[r²SCAN ΔSCF on r²SCAN+rVV10 geometries] bare α-Al2O3 (0001) substrate, C atom (in C9H24HfN3; bonded to 3 H and C; 2.9 Å above the adsorbate-free surface's top heavy atom) of the adsorbed product of the step Hf(NEtMe)4 → Hf(NEtMe)3* + NEtMe*, at a coverage of 0.73/nm² (remark: its lab check passed, but had no case like this; the product may have lower forms): C 1s binding energy (referenced to the vacuum level of the adsorbate-free surface, calibrated to one measured line) = 288.94 eV
[ωB97M-V//ωB97X-D3(BJ)] the gas-phase oxidative addition Ir(C2H4)(acac) + NH3 → IrH(C2H4)(acac)(NH2), acac: acetylacetonate (remark: this method missed its lab check on transition metals' reaction enthalpies): ΔH_r(T = 298 K) = -116.1 kJ mol⁻¹, reaction free energy ΔG at 100 °C and 1 bar = -57.3 kJ mol⁻¹, reaction free energy ΔG at 200 °C and 1 bar = -41.6 kJ mol⁻¹, reaction free energy ΔG at 300 °C and 1 bar = -26.0 kJ mol⁻¹, reaction free energy ΔG at 400 °C and 1 bar = -10.7 kJ mol⁻¹
[a mean-field microkinetic model on RPBE//rev-vdW-DF2 (worse than guessing on published processes)] thermal ALD of CoAl on Al/Co-terminated CoAl(110) using Co(CO)3(NO), AlCl3 and H2 in sequence, doses: 10 Pa for 2 s then 100 Pa for 10 s then 100 Pa for 10 s, with 5 s purges (remark: this model missed its lab check; growth from the precursor alone may be false; the model has no sink for the precursor's carbon, so any that stays limits growth; saturation is unsure, as dense layers rebuild the surface; self-limited growth, off the film's composition, with solid Al2O3 favoured): net growth per cycle (GPC) of Al at 400 °C = 0.00 atoms/nm², net growth per cycle (GPC) of Co at 400 °C = 1.0 atoms/nm²
[HSE06 on r²SCAN geometries] amorphous phase of In-Ga-Zn-O with 4:2:3 cation stoichiometry, Zn atom (bonded to 4 O at 1.94 to 2.06 Å), defect-free, melt-quenched sample 3 (remark: such values missed their lab check; a learned potential made the glass): electric quadrupole interaction constant C_Q(⁶⁷Zn) = 27.8 MHz
[r²SCAN+rVV10//rev-vdW-DF2] bond scission of adsorbed SiI2N(CH3)2 that gives N(CH3)2* and SiI2* on Si-terminated C54-type TiSi2(111) (remark: the same calculation in rev-vdW-DF2 missed its lab check): E_a from the adsorbed reactant = 0.64 eV
[PBEsol ΔSCF on r²SCAN+rVV10 geometries] fluorinated monoclinic HfO2(-111), with 18.3 F per nm², Si atom (bonded to N and 3 C) of intact adsorbed SiMe3(NMe2), coverage 0.76 per nm² (remark: not checked against measurements; the surface is metastable, as it has a lower form; a bond of the surface opens): Si 2p3/2 core-level shift (CLS) referenced to Si with one N and 3 C neighbors in the free SiMe3(NMe2) molecule = 2.13 eV
[HSE06 on r²SCAN geometries] a-In-Ga-O (cation ratio In:Ga = 1:1), Ga atom (neighbours O at 1.81, 1.83 and 1.90 Å; nearest metal Ga at 2.88 Å; 1.77 Å from the defect) with the most spin in its sphere at an O vacancy (charge +1; the missing O was bonded to 1 In and 2 Ga; nearest metals Ga at 1.8 Å, Ga at 1.9 Å, In at 2.3 Å, In at 3.5 Å and Ga at 3.6 Å) (remark: not checked against measurements; a learned potential made the glass; this method's Ga and In couplings were 30 to 70% too small in two measured radicals; the isotropic part lacks core polarization; this form is never the stable one in HSE06): ⁶⁹Ga isotropic hyperfine coupling constant = 1075 MHz, gallium-69 principal hyperfine value of least magnitude = 1016 MHz, gallium-69 principal hyperfine parameter A of intermediate magnitude = 1021 MHz, ⁶⁹Ga hyperfine tensor eigenvalue of greatest magnitude = 1187 MHz
[HSE06] H interstitial defect in amorphous InGaZnO4, cooling rate = 270 K/ps, mean across sites (remark: a learned potential made the glass; not checked against measurements; leaves out levels buried in the valence band, so may be too shallow; some of its traps are shallow in r2SCAN, and may ionise in a larger cell): filled Kohn-Sham defect level relative to the conduction band minimum (charge -1, as a hydroxyl beside two trapped electrons) = -0.98 eV